Calculated properties

Within HSE06, substitutional zirconium (Zr_C) in cubic diamond (C) (charge -1, spin 1/2, about D2d symmetry, nucleus: C with 4 C at 1.53 to 1.57 Å, 2.96 Å from the atom with the most spin, mean of 8 alike) is found to have an isotropic ¹³C hyperfine coupling constant of 6.09 MHz, an anisotropic ¹³C HFC A_aniso (A∥ = A_iso + 2A_aniso) of 0.45 MHz, an atomic spin population (Voronoi partitioning) of 0.009 electrons, a l = 0 projected spin population in the atom's PAW sphere of 0.001 electrons and a PAW-sphere p spin population of the atom of -0.001 electrons.
Within PBEsol on r2SCAN geometries, bismuth interstitial in amorphous Ta₃₆Si₁₄N₅₀ (starting positions at the largest voids, after relaxation, mean over sites) (remark: the same calculation in r2SCAN missed its lab check; a learned potential made the glass; some hops end in hardly any well; the glass settled further at some sites; an estimate, as the glass settled further at some sites; other atoms move most in some hops; single hops understate the barrier to diffusion) is found to have a solution energy at the easiest hop's saddle against bulk Bi of 3.93 eV.
Within rev-vdW-DF2, an ordered monolayer of the carboxylic acid C12H24O2 (R-COOH → RCOO* + H*, R = undecyl, H* on a surface anion) on bare w-ZnO(101̄0) (areal density 2.98 nm⁻², 1-molecule supercell) (remark: this kind of calculation missed its lab check; such tilts were far too large) is found to have a chain tilt angle from the surface normal of 57 degrees.
Within harmonic transition-state theory on RPBE//rev-vdW-DF2, the reaction SiCH3* → CH3* + Si* on Sc/Si-terminated ScSi(010) (axes c < a < b) is found to have a log10 of the forward rate coefficient in s⁻¹ at 200 °C of 9.3, a log10 of the forward rate coefficient in s⁻¹ at 300 °C of 10.1, a log10 of the forward rate coefficient in s⁻¹ at 400 °C of 10.7 and a lg(k_rev/s⁻¹) at 300 °C, site-normalised, unit coverages of 5.3.
A missing zinc atom (v_Zn) in zincblende ZnS (F4̄3m) (net spin moment: 1 μB for charge -1, 0 μB for charge -2) was studied in HSE06 (remark: one charge is never the lowest (negative U); such values missed their lab check), where its emission linewidth at 0 K for electron capture by the -1 charge state equals 0.24 eV and its emission linewidth at 0 K for hole capture by the -2 charge state equals 0.16 eV.
Within rev-vdW-DF2, Si₂H₆ on Cp-covered CoSi(100) (mixed Co/Si termination, initially 1.9 Cp ligands per nm²) (simulation cell of 1.56 nm² in the surface plane) (remark: this method missed its lab check on clean surfaces; it may split as it lands) is found to have an adsorption energy, with more negative values meaning stronger binding of -2.32 eV.
Within rev-vdW-DF2, the band of the antisymmetric Si-N stretch of NH bonded to two Si (mixed with the Si-N stretch of NH2 bonded to Si; 3 modes per cell) on amorphous Si2N2O with 1.7 NH2, 3.4 OH and 3.4 NH per nm² (1.2 nm² cell) (remark: such values missed their lab check in r2SCAN+rVV10; one small patch, and a learned potential made the glass) is found to have an intensity-weighted mean harmonic frequency of 873 cm^-1.
Within r2SCAN, interstitial hydrogen near the interface between HfSiO₄ and Si(001) (0.2 Å into the amorphous HfSiO4 from interface 1, the upper (001) face of Si against HfSiO4, bonded to 1 Hf + 1 Si at charge +1, bonded to 1 Si at charge -1) (remark: one site in one model; one charge is only metastable; includes a wider rearrangement of the stack; its rebonding leaves an atom further out short of a bond; not converged with the cell's size; the same calculation in HSE06 missed its lab check) is found to have a Fermi energy relative to the Si VBM at which charge states +1 and 0 are equally stable of 1.66 eV.
Within r2SCAN on HSE06 geometries, the strontium–hafnium complex (Sr_La–Hf_La) in hexagonal La₂O₃ (P3̄m1) (charge +1, spin 1/2, about C1 symmetry, nucleus: La with 7 O at 2.34 to 2.77 Å, 2.67 Å from the atom with the most spin) (remark: a lower, rearranged state exists) is found to have an atomic spin population (Voronoi partitioning) of -0.004 electrons.
A neutral missing aluminum atom (v_Al) in ScAl (Pm3̄m) was studied in RPBE on r2SCAN geometries (remark: not checked against measurements), where its formation energy relative to bulk Al equals 1.24 eV.
Within r2SCAN, a Ga atom (bonded to 4 O; 3.00 Å from the defect) at interstitial H (charge +1; as a hydroxyl; nearest metals Ga at 2.4 Å, Ga at 2.4 Å, In at 2.8 Å, In at 2.9 Å and Ga at 3.0 Å) in indium gallium oxide (amorphous, 1 In per 1 Ga) (remark: not checked against measurements; a learned potential made the glass; includes a lasting rearrangement of the glass; without the cell's charged background, about 0.2 eV higher per unit of positive charge; with the core hole its sign may differ) is found to have a Ga 1s XPS binding energy shift (initial-state approximation) referenced to the mean of all Ga sites in the defect-free film of 0.00 eV and a Ga 1s binding energy shift in the initial-state approximation, relative to the same atom without the defect of 0.10 eV.
the gas-phase ion-pair formation e⁻ + BH(tBu)2 → B(tBu)2⁺ + H⁻ + e⁻ was studied in CCSD(T)//ωB97X-D3(BJ) (remark: not checked against measurements), where its thermochemical onset at 0 K equals 9.22 eV.